First-principles data

## L10 AuCu [P4/mmm], ε_[110] = +2%, uniaxial
HSEsol results
remark: doubtful: it relaxed to a cell whose proportions differ from the given one's by over 8%
lowest optical phonon at the zone centre (negative if imaginary): 136.5 cm⁻¹

## LiBiOSe [P4/nmm]
r2SCAN+D3(BJ) results
lowest optical phonon at the zone centre (negative if imaginary): 39.30 cm⁻¹

## Si2SnGe [Cc], ε_[001] = -2%, uniaxial
PBEsol results
lowest optical phonon at the zone centre (negative if imaginary): 66.55 cm⁻¹

## TiWS2Te2 [P-6m2], +1% uniaxial strain along [11-20]
r2SCAN+rVV10 results
lowest optical phonon at the zone centre (negative if imaginary): 29.58 cm⁻¹

## tungsten [Pm-3n], +1.2% (110) biaxial strain
HSE06 results
lowest optical phonon at the zone centre (negative if imaginary): 94.76 cm⁻¹

## KScS2 [P-3m1]
r2SCAN results
lowest optical phonon at the zone centre (negative if imaginary): 100.5 cm⁻¹
mean lattice thermal conductivity at 300 K: 6.032 W/(m K)
lattice thermal conductivity across the c axis at 300 K: 7.299 W/(m K)
lattice thermal conductivity along the c axis at 300 K: 3.498 W/(m K)
mean lattice thermal conductivity at 300 K with a single isotope of each element: 6.085 W/(m K)

## Hg6S5Se [Pmm2]
r2SCAN results
lowest optical phonon at the zone centre (negative if imaginary): 16.51 cm⁻¹

## Sn3H12GaN [R3m]
r2SCAN+D3(BJ) results
remark: doubtful: two programs disagree under rVV10
lowest optical phonon at the zone centre (negative if imaginary): -73.73 cm⁻¹

## Zn2SiO4 [I-42m]
PBEsol results
lowest optical phonon at the zone centre (negative if imaginary): 139.5 cm⁻¹
mean electronic relative permittivity: 3.258
mean lattice thermal conductivity at 300 K: 18.62 W/(m K)
lattice thermal conductivity across the c axis at 300 K: 16.25 W/(m K)
mean lattice thermal conductivity at 300 K with a single isotope of each element: 19.46 W/(m K)
long-wavelength refractive index (mean over directions): 1.805
lab value: Zn2SiO4 (willemite): refractive index 1.691 (natural mineral)

## seleninyl fluoride [P21/m], under 1 GPa pressure
PBEsol+D3 results
remark: doubtful: it relaxed to a cell whose proportions differ from the given one's by over 8%
lowest optical phonon at the zone centre (negative if imaginary): 82.35 cm⁻¹

## ZrSe5 [Cmcm], ε_[001] = -2.4%, uniaxial
r2SCAN+D3(BJ) results
remark: doubtful
lowest optical phonon at the zone centre (negative if imaginary): -76.24 cm⁻¹

## Y2ScInN4 [Cmmm], under 8 GPa pressure
PBEsol results
lowest optical phonon at the zone centre (negative if imaginary): 102.4 cm⁻¹